DFT (LDA) run on Hf₇ZrSi₂C₄ (space group Cm, No. 8) (remark: doubtful: it includes the strain energy of another functional's geometry) finished: energy relative to the composition-weighted average of Zr₄SiC₂ and Hf₄SiC₂ in their Cmcm forms = 6.828 meV per atom